Calculated properties

Crystal, Symmetry, Case, Theory, Remark, Mean electron mass [m_e]
NbCs3O4, Imm2, (001) plane strained biaxially by +1.5%, DFT (PBEsol), -, 0.53
Sr2LuNbO6, C2/m, -, DFT (r2SCAN), doubtful, 0.83